Simulation summary

[ωB97M-V//ωB97X-D3(BJ)] gaseous TaMe3, name: trimethyltantalum (remark: a ground state's spin is unsure; spin-contaminated): spin multiplicity of the lowest electronic state = 1
[ωB97M-V//PBE0-D3(BJ)] gaseous CuBr2: ground-state spin multiplicity, M = 2S + 1 = 2
[ωB97M-V//ωB97X-D3(BJ)] gaseous VCl2, name: vanadium dichloride: spin multiplicity of the lowest electronic state = 4
[ωB97M-V//PBE0-D3(BJ)] gaseous Mn(triaz)2, triaz: 1,3-diisopropyltriazenido: ground-state spin multiplicity, M = 2S + 1 = 6
[ωB97M-V//ωB97X-D3(BJ)] gaseous YO⁻, anion of: yttrium monoxide: spin multiplicity of the lowest electronic state = 1
[ωB97M-V//ωB97X-D3(BJ)] gaseous Ge(O)H⁺, rearranged, cation of: hydridooxogermanium: spin multiplicity of the lowest electronic state = 1
[ωB97M-V//PBE0-D3(BJ)] gaseous SnH3: ground-state spin multiplicity, M = 2S + 1 = 2
[ωB97M-V//ωB97X-D3(BJ)] gaseous MoCpCl, name: chloro(cyclopentadienyl)molybdenum: spin multiplicity of the lowest electronic state = 3
[ωB97M-V//ωB97X-D3(BJ)] gaseous CoF2(OH)⁻, anion of: difluoro(hydroxo)cobalt: spin multiplicity of the lowest electronic state = 4
[ωB97M-V//ωB97X-D3(BJ)] gaseous WHF, name: fluorohydridotungsten: spin multiplicity of the lowest electronic state = 5
[ωB97M-V//ωB97X-D3(BJ)] gaseous RuCl2Br2, name: dibromodichlororuthenium: spin multiplicity of the lowest electronic state = 1
[ωB97M-V//ωB97X-D3(BJ)] gaseous CrOCl2⁻, anion of: dichlorooxochromium: spin multiplicity of the lowest electronic state = 4
[ωB97M-V//ωB97X-D3(BJ)] gaseous Ir(CNMe)⁺, cation of: (methyl isocyanide)iridium: spin multiplicity of the lowest electronic state = 3
[ωB97M-V//ωB97X-D3(BJ)] gaseous Re(OH)⁻, anion of: hydroxorhenium: spin multiplicity of the lowest electronic state = 6
[ωB97M-V//ωB97X-D3(BJ)] gaseous TeO2F⁺, rearranged, cation of: fluorodioxotellurium: spin multiplicity of the lowest electronic state = 1
[ωB97M-V//PBE0-D3(BJ)] gaseous AuMe3(CNMe), CNMe: methyl isocyanide: ground-state spin multiplicity, M = 2S + 1 = 1